First-principles data

| Formula | Space group | Method | Remark | Bulk over shear modulus | Longitudinal sound speed [km/s] | Transverse sound speed [km/s] | Mean sound speed [km/s] | Debye temperature [K] | Minimum lattice thermal conductivity [W/(m K)] |
|---|---|---|---|---|---|---|---|---|---|
| AlAu4Sc2Zn | R-3m | r2SCAN | metallic, and in good metals electrons carry most of the heat | 7.17 | 3.58 | 1.23 | 1.40 | 160 | 0.50 |
| CsI3Yb | Pnma | r2SCAN+rVV10 | - | 2.19 | 2.41 | 1.28 | 1.43 | 121 | 0.22 |
| Ge3Si3V10 | Fmm2 | r2SCAN | metallic, and in good metals electrons carry most of the heat | 1.27 | 7.12 | 4.42 | 4.87 | 611 | 1.6 |
| In3SnSr4 | Pmm2 | r2SCAN | metallic, and in good metals electrons carry most of the heat | 1.46 | 3.54 | 2.12 | 2.34 | 212 | 0.40 |
| NOZr4 | C2/c | r2SCAN | metallic, and in good metals electrons carry most of the heat | 3.21 | 5.68 | 2.67 | 3.00 | 354 | 0.96 |
| Ba2MgGa3Al4 | P-4m2 | r2SCAN | metallic, and in good metals electrons carry most of the heat | 1.31 | 4.87 | 3.00 | 3.31 | 344 | 0.74 |
| Mn5Mo5Si6 | Amm2 | r2SCAN | metallic, and in good metals electrons carry most of the heat | 1.68 | 6.79 | 3.92 | 4.35 | 548 | 1.5 |
| B5IMg8N10 | Imma | r2SCAN | - | 2.99 | 6.95 | 3.34 | 3.76 | 456 | 1.3 |